Q: What does DFT-PBE give for magnesium sulfide [P63mc] (under uniaxial strain of -1% in the [1-100] direction)?
A: The mean ε_trans is 0.340 %.

Task: estimate the DFT-PBEsol result for ZrO2 [P42/nmc] (+2% uniaxial strain along [110]).
Answer: mean ε_trans -0.370 %

Task: estimate the DFT-PBE result for ZrW5N6 [P-31m] (under uniaxial strain of -0.5% in the [1-100] direction).
Answer: mean ε_trans 0.146 %

Q: What does DFT-r2SCAN give for high quartz (silica) (under uniaxial strain of +0.5% in the [1-100] direction)?
A: The mean ε_trans is -0.163 %.

Q: What does DFT-PBEsol give for GeSiN2O [P21] (under uniaxial strain of +2% in the [010] direction)?
A: The mean ε_trans is -0.191 %.

Q: What does DFT-PBEsol give for Mn3Co6Ga2Sn [P-3m1] (under uniaxial strain of -2.4% in the [0001] direction)?
A: The mean ε_trans is 0.543 %.

Task: estimate the DFT-PBEsol result for GeSi2 [P3m1] (under uniaxial strain of -2% in the [0001] direction).
Answer: mean ε_trans 0.370 %

Q: What does DFT (LDA) give for w-boron nitride (under uniaxial strain of +1.5% in the [0001] direction)?
A: The mean ε_trans is -0.078 %.

Q: What does DFT-PBEsol give for ordered Cd0.5Zn0.5S0.5Se0.5 [P3m1] (under uniaxial strain of -2.4% in the [0001] direction)?
A: The mean ε_trans is 0.802 %.

Q: What does DFT-PBEsol give for anatase titanium dioxide (under uniaxial strain of +1% in the [110] direction)?
A: The mean ε_trans is -0.427 %.

Q: What does DFT-PBE give for Y3Sc2AlN6 [P3m1] (-1.2% uniaxial strain along [11-20])?
A: The mean ε_trans is 0.317 %.

Q: What does rev-vdW-DF2 give for Ge2BiSbS5 [R3m] (under uniaxial strain of +3% in the [1-100] direction)?
A: The mean ε_trans is -0.937 %.